DFT results

compound  symmetry  system  theory  remark  result
InCu4Sc  F-43m, no. 216  mobile electrons  r²SCAN with spin–orbit coupling  The undoped crystal's own electrons and holes change the coefficient by 10 μV/K or more up to 10²⁰ per cm³ at 300 K, up to 10²⁰ at 600 K and up to 10²⁰ at 900 K, and the second set's often at heavier doping and lower temperature too. Those values, of which some even have their sign reversed, hang on the overlap, and on giving electrons and holes the same relaxation time. r2SCAN can close a real gap. HSE06 gives these bands no gap  thermopower S with 1e+18 carriers/cm³ at 600 K 21 uV/K; thermopower S with 1e+19 carriers/cm³ at 600 K 20 uV/K; thermopower S with 1e+20 carriers/cm³ at 600 K 5 uV/K; thermopower S with 1e+21 carriers/cm³ at 600 K -50 uV/K
CrPdO4  Cmmm, no. 65  temp. 600 K  DFT-r2SCAN  -  phonon frequency at which cumulative κ_lat reaches 50% of the total 133 1/cm; phonon frequency at which cumulative κ_lat reaches 90% of the total 293 1/cm
Sr3TaP3O  Pnma  at 600 K  r²SCAN+rVV10  -  cubic anharmonic force as a percentage of the harmonic force at classical thermal displacements 23; percentage of the inverse lifetime of heat-carrying phonons due to four-phonon collisions 7; percentage of κ_lat carried by phonon coherences 10
ScSeS  P-1, no. 2  temp. 300 K  DFT-r2SCAN  -  lattice thermal conductivity along the a axis 3.0 W/(m·K); b-axis lattice thermal conductivity 3.0 W/(m·K); lattice thermal conductivity along the c axis 2.5 W/(m·K)